Computed values

[PBEsol] SnV4C2Se(11-20) [P-6m2], 4.6 Å film: DOS near EF (about ±0.2 eV) = 0.795 states/eV per atom
[r2SCAN] Ni2Co3(11-20) [R-3m], 4.9 Å film: DOS near EF (about ±0.2 eV) = 0.816 states/eV per atom, spin polarization near the Fermi level = -65.01 %, largest single-site spin moment (m_max) = 2.073 μ_B
[HSE06] Zn3AgRh2(010) [Cmmm], 19.0 Å film: DOS near EF (about ±0.2 eV) = 0.160 states/eV per atom
[AM05] MgMnZn6 [Amm2], (010) surface, 12.4 Å film: DOS near EF (about ±0.2 eV) = 0.444 states/eV per atom, spin polarization near the Fermi level = -23.83 %, largest single-site spin moment (m_max) = 2.918 μ_B